Computed values

We ran a mean-field microkinetic model on optB88-vdW//rev-vdW-DF2 (worse than guessing on published processes) on thermal atomic layer deposition of RhSi from RhF6, SiCl4 and H2, in that order, on the silicon-terminated RhSi(011) surface (MnP structure, b < a < c) (doses: 10 Pa for 2 s then 100 Pa for 10 s then 100 Pa for 10 s, with 5 s purges) (remark: this model missed its lab check; saturation is unsure, as dense layers rebuild the surface; self-limited growth, off the film's composition; not yet steady) and found that its net Rh growth per cycle (100 °C) is 0.23 atoms/nm² and its net Si growth per cycle (100 °C) is 0.00 atoms/nm².